First-principles data

LiMnHf2F11 in Cm / PBE+U / maximum site-projected spin moment 4.690 μB
K2BaGeO4 in I-4, at 12 GPa / WC / electron band mass 0.42 m0
InAlPSb in R3m, on the lattice of InAlAsSb / DFT-PBEsol / lowest optical-branch frequency at the BZ center (negative for an imaginary mode) 54.07 cm-1
ordered Cd0.5Mg0.5Te in P3m1 / HSE06@PBE / theoretical VBM–CBM gap 1.95 eV